Formula, Space group, Case, Theory, Remark, Result, expt.
gudmundite (FeSSb), -, "(010)-oriented surface, 11.7 Å thin film", DFT-LDA, doubtful, calculated bandgap energy 0.15 eV, -
monoclinic Fe3Ni2, C2/m, -, SevenNet-0 (machine-learned potential), -, K0 134 GPa, "Fe0.60Ni0.40 (alloy, Fm-3m): bulk modulus = 129 GPa (paramagnetic-state modulus)"
orthorhombic GeNi2Si (110), Pmm2, 6.9 Å thin film, GGA-PBE, -, work function Φ 4.70 eV, -
tetragonal O4TaTi, I-4m2, -, GGA-PBE, -, a 3.929 Å; unit-cell parameter c 9.887 Å; ρ 6.373 g/cc; avg. NN distance rNN 2.007 Å; average distance d_avg from Ta to the 6 nearest atoms 2.004 Å, -
monoclinic SSe2, C2, -, B3LYP, doubtful: it includes the strain energy of another functional's geometry, "mixing enthalpy (reference states: Se and S, both in space group P3121) 29.67 meV/atom", -
trigonal CIn2S, P3m1, "Ti(In) (4-fold site), at a (0001) biaxial strain of +1% (ordered structure's axes), site fraction 1/18", GGA-PBEsol, -, substitution energy -0.96 eV, -
rhombohedral GaInSSe, R3m, -, SevenNet-0+D3(BJ) (machine-learned potential), -, ΔHf -0.56 eV/atom, -
monoclinic Cd5S3Se2, Cm, "Bi(Se) (site 2 of 2), with 25% bismuth", r²SCAN, doubtful, total magnetic moment per cell 0.333 μ_B; highest spin magnetic moment among all atomic sites 0.075 μ_B, -
MgTaNbO6, P-421m, "(100) surface, 9.5 Å film", WC, -, calculated minimum direct energy gap 2.749 eV, -
rutile germanium dioxide, P42/mnm, "neutral V(Ge), 24-atom host supercell", mBJ, -, total magnetic moment per cell 4 μ_B; highest spin magnetic moment among all atomic sites 0.643 μ_B, -
tetragonal InN2Sc, P4/mmm, "neutral V(N) (next to 2 In and 4 Sc), 32-atom host supercell", r²SCAN, -, calculated energy gap between occupied and unoccupied states 0.000 eV, -
Si5C2Ge3, I-4m2, "(100) surface, 3.6 Å film", GGA-PBE, -, avg. NN distance rNN 2.076 Å; slab thickness d between the centres of the outermost atoms 5.450 Å; shortest interatomic distance 1.834 Å, -
diamond (carbon), -, "(110)-oriented surface, H-terminated 7.5 Å slab", PET-OMat-S (machine-learned potential), -, surface energy referenced to the bulk and molecular H2 -0.991 J m-2, -
rhombohedral GeSi7, R3, "neutral V(Si) (site 1 of 3), 32-atom host supercell", GGA-PBEsol, -, average nearest-neighbor outward relaxation at the defect site -0.410 Å; max. displacement of host atoms 1.049 Å, -
rhombohedral NiRu, R-3m, "Al(Ni), substitution level 1/16", SevenNet-0 (machine-learned potential), -, substitution energy -1.51 eV, -
monoclinic Fe2NiPt3 (001), P2/m, 19.8 Å thin film, WC, doubtful: it includes the strain energy of another functional's geometry, surface energy γ 2.13 J m-2, -
AuCd-type IrMo, -, -, r²SCAN, doubtful: it includes the strain energy of another functional's geometry, ΔHf -0.34 eV/atom, -
monoclinic AlAsGa2InP3, Pm, "neutral V(As), 32 atoms per supercell, pure elements as reference", SevenNet-0+D3(BJ) (machine-learned potential), -, defect formation energy 2.17 eV, -
fcc copper, -, "neutral V(Cu), 27 atoms per supercell, pure elements as reference", PET-MAD-S 1.6 (machine-learned potential), -, defect formation energy 1.20 eV, "Cu (Fm-3m): vacancy formation energy = 1.17 eV (monovacancy, trapping model analysis, positron annihilation)"
alpha-tin (001), Fd-3m, H-terminated 13.1 Å slab, PBE+D3(BJ), -, EA 4.05 eV, -
monoclinic S3SeSn4, Pm, "sheet, 2-layer", GGA-PBEsol, doubtful, EA 3.59 eV, -
trigonal Se, P3221, "neutral Se vacancy, 27-atom cell, from the pure elements", PBE+D3(BJ), doubtful: it relaxed to a cell whose proportions differ from the given one's by over 8%, defect formation energy 1.41 eV, -
monoclinic GeS4Sn, P2/m, "sheet, layer count 1", DFT-LDA, -, ionization energy 6.55 eV, -
Zr2NbMoC4, C2/m, -, GGA-PBE, without LO-TO splitting, highest optical phonon frequency at Γ 662 cm⁻¹, -
tetragonal BaO12Sn4Sr3, P-42m, -, GGA-PBE, -, me* 0.28 m0, -
tetragonal AlBN2, P-4m2, -, GGA-PBEsol, -, calculated largest Eg near the Fermi energy 2.922 eV; calculated energy gap between occupied and unoccupied states 2.922 eV, -
3R-molybdenum disulfide, -, "sheet, 3-layer", PET-OMAD-S+D3(BJ) (machine-learned potential), -, cleaving energy 0.92 J m-2, -
SrZrO3, Pnma, "(001) surface, 8.6 Å film", MACE-MPA-0 (machine-learned potential), -, surface energy γ 1.08 J m-2, -
rhombohedral MgS5Zn4, R3m, -, GGA-PBE, -, K0 66 GPa, -
orthorhombic MoB4 (molybdenum tetraboride), Immm, -, GGA-PBEsol, -, a 2.940 Å; b-axis lattice constant 4.949 Å; unit-cell parameter c 5.755 Å; ρ 5.521 g/cc; avg. NN distance rNN 1.859 Å; shortest interatomic distance 1.774 Å, MoB4 (hexagonal): density = 6.18 g/cm³ (theoretical density from lattice)
rhombohedral CdInO4Sc (11-20), R3m, 8.7 Å thin film, HSE06+D3(BJ), -, calculated minimum direct energy gap 2.862 eV, -
orthorhombic In2Te5 (diindium pentatelluride), Cmc21, -, r2SCAN+D3(BJ), -, ΔHf -0.31 eV/atom, In2Te5 (phase not stated): formation enthalpy = -175.3 kJ/mol (298.15 K)